Simulation summary

compound; symmetry; theory; remark; enthalpy of mixing ΔH_mix from the P-62m end members TiPdGe and TiPdSi [meV/atom]
Ti3Pd3Si2Ge; P-6; LAK; doubtful: it includes the strain energy of another functional's geometry; -3.614
Pd3Ti3SiGe2; P-62m; RPA@r2SCAN; -; -3.78